When tantalum niobium oxide (Ta₃NbO₁₀) (space group Pm) (-1.2% biaxial strain in the (010) plane) is calculated with HSE06@PBE, the calculated direct gap E_g,dir is 4.112 eV.
When SbScSeTe2 (space group R3m) (on the lattice of SbGaSeTe2) is calculated with PBE+D3(BJ) (remark: doubtful), the density of states within about 0.2 eV of the Fermi energy is 0.031 states/eV per atom.
When tungsten molybdenum oxide (W₃MoO₁₂) (space group Amm2) (-1.2% uniaxial strain along [010]) is calculated with r²SCAN, the average volume per atom is 14.0 A^3/atom.
When GeSnO2 (space group P21/m) (on the lattice of CdSnO2) is calculated with HSE06@PBE, the calculated direct gap E_g,dir is 1.656 eV.
When α-LiH₂N (at 6 GPa) is calculated with GGA-PBEsol, the low-frequency dielectric constant is 6.2.
When LiCuH2 (space group P4/mmm) is calculated with PBEsol+D3(BJ), the density of states within about 0.2 eV of the Fermi energy is 0.066 states/eV per atom.
When magnesium zinc oxide (MgZn₇O₈) (space group Pm) (+1.6% biaxial strain in the (010) plane) is calculated with GGA-PBE, the effective mass of electrons is 0.17 mₑ.
When magnesium hafnium oxide (MgHfO₃) (space group P4mm) is calculated with PBE+D3(BJ) (remark: doubtful), the formation energy from the elements is -2.84 eV per atom.
When a 2D slab of zinc oxide (ZnO) (+0.75% biaxial strain in its plane) is calculated with r²SCAN, the CBM depth below vacuum is 3.21 eV.
We ran rigid-ion Morse (force field) on magnesium zinc oxide (MgZnO₂) (space group P3̄m1) (+2.4% uniaxial strain along [11-20], other dimensions held) and found that its E(ε) − E(0) is 5.099 meV/atom and its uniaxial tensile stress (negative in compression) is 7.112 GPa.
We ran PBE+U on europium manganese selenide (EuMnSe₂) (space group Pnma) and found that its maximum local spin moment is 6.720 Bohr magnetons.
We ran SevenNet-l3i5 (machine-learned potential) on the Hf-V-Mo compound HfVMo₂ (space group P2/m) (remark: without LO-TO splitting) and found that its top zone-centre optical mode is 237 cm^-1.
When Y2ScBN4 (space group Cm) is calculated with GGA-PBEsol, the average volume per atom is 15.4 A^3/atom.
When mercury zinc selenide (HgZn₅Se₆) (space group Pm) is calculated with rSCAN, the effective mass of electrons is 0.10 mₑ.
We ran GGA-PBEsol on L12 PaIr₃ (+1.2% biaxial strain in the (001) plane) and found that its min. optical phonon freq. at Γ (imag. as negative) is 124.2 cm^-1.
When SbB2N3 (space group P63/mmc) is calculated with GGA-PBEsol, the density of states within about 0.4 eV of the Fermi energy is 0.398 states/eV per atom.